amorphous In-Ga oxide (In:Ga = 1:5), Ga atom (bonded to 4 O; 3.25 Å from the defect) at interstitial H (charge -1; as H on metal; nearest metals Ga at 1.5 Å, Ga at 2.2 Å, Ga at 2.6 Å, Ga at 3.2 Å and Ga at 3.3 Å); DFT (r2SCAN) (remark: such values missed their lab check; a learned potential made the glass; usually not the lowest form at this charge); quadrupole coupling C_Q of ⁷¹Ga 21.8 MHz; field-gradient asymmetry η 0.63